First-principles data

Compound & System & Functional & Remark & Result \\
\hline
InGaZnO$_4$ (amorphous) & In atom (bonded to 5 O; 3.64 Å from the defect) at an O vacancy holding one H (charge +1; as H on metal; the missing O was bonded to 1 In, 1 Ga and 1 Zn; nearest metals Ga at 2.0 Å, In at 2.3 Å, Zn at 2.5 Å, Ga at 2.8 Å and Ga at 3.2 Å) & HSE06 on r2SCAN geometries & such values missed their lab check, which had only other elements; a learned potential made the glass & quadrupole coupling C_Q of ¹¹⁵In 117 MHz \\
amorphous InGaZnO_x (In/Ga/Zn molar ratio 4/1/1) & In atom (bonded to 6 O; 2.48 Å from the defect) at interstitial H (charge -1; as H on metal; nearest metals Zn at 1.7 Å, In at 2.3 Å, In at 2.4 Å, In at 2.5 Å and In at 3.0 Å) & DFT (r2SCAN) & such values missed their lab check, which had only other elements; a learned potential made the glass; usually not the lowest form at this charge; includes a lasting rearrangement of the glass & quadrupole coupling C_Q of ¹¹⁵In 195 MHz; field-gradient asymmetry η 0.52 \\